Calculated properties

We ran hybrid DFT (HSE06) on PbTiSe₃ (P4mm, tetragonal) and found that its calculated minimum vertical band gap is 0.782 eV.
When Ca6Se3O2 (C2/m) (+1% biaxial strain in the (001) plane, other dimensions held) is calculated with hybrid DFT (HSE06), the calculated minimum vertical band gap is 1.107 eV.
We ran hybrid DFT (HSE06) on BePb₄SSe₄ (R3m, rhombohedral) and found that its calculated minimum vertical band gap is 1.851 eV and its hole effective mass (harmonic mean over directions) is 0.604 mₑ.
When CsO₃Br (R3m, rhombohedral) is calculated with DFT (r2SCAN), the calculated minimum vertical band gap is 4.480 eV.